First-principles data

1. hexagonal NbWP₂Cl₂ [#187]: PET-OMat-S (machine-learned potential) (remark: doubtful: it includes the strain energy of another functional's geometry) formation enthalpy 0.0 eV atom⁻¹